DFT results

LaPtSb in F-43m; the relaxation of a second structure type (r²SCAN); DFT band gap in the ZrBeSi-type structure: 0.00 eV